Calculated properties

formula; symmetry; case; functional; remark; result
low-density amorphous structure of InGaZnO4 at 4.75 grams per cubic centimetre; -; "O atom (neighbours Ga at 1.89 Å (which has 4 O), Zn at 2.00 Å (2 O), Zn at 2.13 Å (4 O), In at 2.21 Å (5 O); 2.5 Å from the defect) at an O vacancy (charge 0; the missing O was bonded to 2 In and 1 Zn; nearest metals Zn at 1.6 Å, In at 1.9 Å, In at 2.5 Å, Ga at 3.0 Å and Ga at 3.5 Å)"; r2SCAN ΔSCF; "not checked against measurements; a learned potential made the glass"; core-level O 1s binding-energy shift (relative to its element's mean in the defect-free film) 0.19 eV
α-quartz silica; P3221, No. 154; (O_{i}–O_{i}) defect complex, charge -2, atom: O with 1 O at 1.48 Å and 1 Si at 1.76 Å, part of the defect; HSE06 ΔSCF on r2SCAN geometries; such values missed their lab check; core-level O 1s binding-energy shift (relative to the perfect crystal) -3.03 eV
alpha-alumina; -; (O_{i}–O_{i}) defect complex, charge -2, atom: O with 1 O at 1.42 Å and 2 Al at 1.81 Å, part of the defect; HSE06 ΔSCF on r2SCAN geometries; such values missed their lab check; core-level O 1s binding-energy shift (relative to the perfect crystal) 1.40 eV
beta-gallium oxide; C2/m, No. 12; Te_{O}, charge 0, on the O site with 3 Ga at 1.84 to 1.94 Å, atom: O with 4 Ga at 1.87 to 2.13 Å, 4.3 Å from the defect; HSE06 ΔSCF on r2SCAN geometries; such values missed their lab check; "core-level O 1s binding-energy shift (relative to the same site in the perfect crystal) 0.24 eV; core-level O 1s binding-energy shift (relative to the mean over O's sites in the perfect crystal) 0.34 eV"
bare W(110); -; "O atom (in C6H5CoO; bonded to C, and to 2 W of the surface) of reacted CoCp(CO)2 (split into C6H5CoO (on W) and CO (on W)), coverage 0.88 per nm²"; RPBE ΔSCF on r2SCAN+rVV10 geometries; "not checked against measurements; other products may be lower"; core-level O 1s binding-energy shift (relative to O bonded to C in gaseous CoCp(CO)2, after adding the adsorbate-free surface's work function) -2.91 eV